Within transition-state theory with Eckart tunneling on ωB97M-V//ωB97X-D3(BJ), the gas-phase silylation Sc(Me-amd)Cp2 + SiH4 → Sc(SiH3)Cp2 + HMe-amd (HMe-amd: N,N'-dimethylacetamidine, Me-amd: N,N'-dimethylacetamidinate) (remark: not checked against measurements) is found to have a log10 of the reaction probability per collision (100 °C, high-pressure limit) of -23.5, a log10 of the reaction probability per collision (200 °C, high-pressure limit) of -19.5, a log10 of the reaction probability per collision (300 °C, high-pressure limit) of -16.9 and a log10 of the reaction probability per collision (400 °C, high-pressure limit) of -15.1.

the gas-phase ligand exchange Sc(Me-amd)Cp2 + SiH2Cl2 → ScCp2Cl + SiH2ClN(C(CH3)(NCH3))(CH3) (Me-amd: N,N'-dimethylacetamidinate) was studied in transition-state theory with Eckart tunneling on ωB97M-V//ωB97X-D3(BJ) (remark: not checked against measurements), where its log10 of the reaction probability per collision (100 °C, high-pressure limit) equals -10.3, its log10 of the reaction probability per collision (200 °C, high-pressure limit) equals -9.9, its log10 of the reaction probability per collision (300 °C, high-pressure limit) equals -9.6 and its log10 of the reaction probability per collision (400 °C, high-pressure limit) equals -9.3.

Within transition-state theory with Eckart tunneling on ωB97M-V//ωB97X-D3(BJ), the homogeneous gas reaction in which TaH3Br2 and SiH4 swap ligands to yield TaH4Br and SiH3Br (remark: not checked against measurements) is found to have a log10 of the reaction probability per collision (100 °C, high-pressure limit) of -15.6, a log10 of the reaction probability per collision (200 °C, high-pressure limit) of -13.2, a log10 of the reaction probability per collision (300 °C, high-pressure limit) of -11.8 and a log10 of the reaction probability per collision (400 °C, high-pressure limit) of -10.8.

the gas-phase proton-transfer ligand exchange between MoOF4 and (CH3)2NNH2 forming MoO(CH3N(CH3)NH)F3 + HF was studied in transition-state theory with Eckart tunneling on ωB97M-V//ωB97X-D3(BJ) (remark: this method missed its lab check on rates; overstated, as the saddle lies below the reactants), where its log10 of the reaction probability per collision (100 °C, high-pressure limit) equals -3.2, its log10 of the reaction probability per collision (200 °C, high-pressure limit) equals -3.9, its log10 of the reaction probability per collision (300 °C, high-pressure limit) equals -4.2 and its log10 of the reaction probability per collision (400 °C, high-pressure limit) equals -4.5.

the gas-phase abstraction Nb((CH3)3CN)(N(CH3)2)3 + CH3 → Nb(CH3C(CH2)(CH3)N)(N(CH3)2)3 + CH4 was studied in transition-state theory with Eckart tunneling on ωB97M-V//ωB97X-D3(BJ) (remark: not checked against measurements), where its log10 of the reaction probability per collision (100 °C, high-pressure limit) equals -10.1, its log10 of the reaction probability per collision (200 °C, high-pressure limit) equals -9.0, its log10 of the reaction probability per collision (300 °C, high-pressure limit) equals -8.1 and its log10 of the reaction probability per collision (400 °C, high-pressure limit) equals -7.5.

the gas-phase reaction Al(N(CH3)2)3 + CH3SH → Al(N(CH3)2)2(CH3S) + HN(CH3)2 was studied in transition-state theory with Eckart tunneling on ωB97M-V//ωB97X-D3(BJ) (remark: this method missed its lab check on rates; overstated, as the saddle lies below the reactants), where its log10 of the reaction probability per collision (100 °C, high-pressure limit) equals -3.5, its log10 of the reaction probability per collision (200 °C, high-pressure limit) equals -3.9, its log10 of the reaction probability per collision (300 °C, high-pressure limit) equals -4.1 and its log10 of the reaction probability per collision (400 °C, high-pressure limit) equals -4.2.

the protolytic elimination of HCl from Ta(OH)2Cl3 + H2O to form Ta(OH)3Cl2 in the gas phase was studied in transition-state theory with Eckart tunneling on ωB97M-V//ωB97X-D3(BJ) (remark: this method missed its lab check on rates), where its log10 of the reaction probability per collision (100 °C, high-pressure limit) equals -4.9, its log10 of the reaction probability per collision (200 °C, high-pressure limit) equals -4.8, its log10 of the reaction probability per collision (300 °C, high-pressure limit) equals -4.7 and its log10 of the reaction probability per collision (400 °C, high-pressure limit) equals -4.6.

Within transition-state theory with Eckart tunneling on ωB97M-V//ωB97X-D3(BJ), the protolytic elimination of HCl from TaCl3I2 + HI to form TaCl2I3 in the gas phase (remark: this method missed its lab check on rates) is found to have a log10 of the reaction probability per collision (100 °C, high-pressure limit) of -9.7, a log10 of the reaction probability per collision (200 °C, high-pressure limit) of -8.6, a log10 of the reaction probability per collision (300 °C, high-pressure limit) of -7.8 and a log10 of the reaction probability per collision (400 °C, high-pressure limit) of -7.3.

the gas-phase ligand exchange ScCl3 + Si(CH3)3(N(CH3)2) → Sc(N(CH3)2)Cl2 + SiCl(CH3)3 was studied in transition-state theory with Eckart tunneling on ωB97M-V//ωB97X-D3(BJ) (remark: not checked against measurements; overstated, as the saddle lies below the reactants; the pair may be trapped as a complex), where its log10 of the reaction probability per collision (100 °C, high-pressure limit) equals -8.2, its log10 of the reaction probability per collision (200 °C, high-pressure limit) equals -7.9, its log10 of the reaction probability per collision (300 °C, high-pressure limit) equals -7.7 and its log10 of the reaction probability per collision (400 °C, high-pressure limit) equals -7.6.

Within transition-state theory with Eckart tunneling on ωB97M-V//ωB97X-D3(BJ), the reaction HfCl4(g) + Si2Cl6(g) → Hf(SiCl3)Cl3(g) + SiCl4(g) (remark: not checked against measurements) is found to have a log10 of the reaction probability per collision (100 °C, high-pressure limit) of -31.2, a log10 of the reaction probability per collision (200 °C, high-pressure limit) of -25.8, a log10 of the reaction probability per collision (300 °C, high-pressure limit) of -22.3 and a log10 of the reaction probability per collision (400 °C, high-pressure limit) of -19.8.

the gas-phase oxidative addition Pt(CH3)2(CO)2 + CH3OH → PtH(CH3O)(CH3)2(CO)2 was studied in transition-state theory with Eckart tunneling on ωB97M-V//ωB97X-D3(BJ) (remark: this method missed its lab check on rates; may be far slower at low pressure), where its log10 of the reaction probability per collision (100 °C, high-pressure limit) equals -44.9, its log10 of the reaction probability per collision (200 °C, high-pressure limit) equals -36.7, its log10 of the reaction probability per collision (300 °C, high-pressure limit) equals -31.3 and its log10 of the reaction probability per collision (400 °C, high-pressure limit) equals -27.4.

vapor-phase SiF2 insertion into a bond of SiCl(CH3)3 producing CH3SiCl(CH3)SiF2CH3 was studied in transition-state theory with Eckart tunneling on ωB97M-V//ωB97X-D3(BJ) (remark: this method missed its lab check on rates; may be far slower at low pressure), where its log10 of the reaction probability per collision (100 °C, high-pressure limit) equals -27.5, its log10 of the reaction probability per collision (200 °C, high-pressure limit) equals -22.9, its log10 of the reaction probability per collision (300 °C, high-pressure limit) equals -19.8 and its log10 of the reaction probability per collision (400 °C, high-pressure limit) equals -17.7.

Within transition-state theory with Eckart tunneling on ωB97M-V//ωB97X-D3(BJ), the gas-phase ligand exchange Ga(CH3)3 + Si(CH3)3(N(CH3)2) → Ga(N(CH3)2)(CH3)2 + Si(CH3)4 (remark: not checked against measurements) is found to have a log10 of the reaction probability per collision (100 °C, high-pressure limit) of -23.8, a log10 of the reaction probability per collision (200 °C, high-pressure limit) of -20.5, a log10 of the reaction probability per collision (300 °C, high-pressure limit) of -18.3 and a log10 of the reaction probability per collision (400 °C, high-pressure limit) of -16.7.

the gas-phase ligand exchange Ti(N(CH3)2)4 + SiH2I2 → Ti(N(CH3)2)3I + SiH2IN(CH3)2 was studied in transition-state theory with Eckart tunneling on ωB97M-V//ωB97X-D3(BJ) (remark: not checked against measurements; part of the path wasn't followed, so the barrier may be higher; overstated, as the saddle lies below the reactants), where its log10 of the reaction probability per collision (100 °C, high-pressure limit) equals -7.1, its log10 of the reaction probability per collision (200 °C, high-pressure limit) equals -7.2, its log10 of the reaction probability per collision (300 °C, high-pressure limit) equals -7.3 and its log10 of the reaction probability per collision (400 °C, high-pressure limit) equals -7.3.

the gas-phase ligand exchange GaH2(CH3) + AlH3 → GaH3 + AlH2(CH3) was studied in transition-state theory with Eckart tunneling on ωB97M-V//ωB97X-D3(BJ) (remark: not checked against measurements; overstated, as the saddle lies below the reactants; the pair may be trapped as a complex), where its log10 of the reaction probability per collision (100 °C, high-pressure limit) equals -0.1, its log10 of the reaction probability per collision (200 °C, high-pressure limit) equals -0.4, its log10 of the reaction probability per collision (300 °C, high-pressure limit) equals -1.0 and its log10 of the reaction probability per collision (400 °C, high-pressure limit) equals -1.4.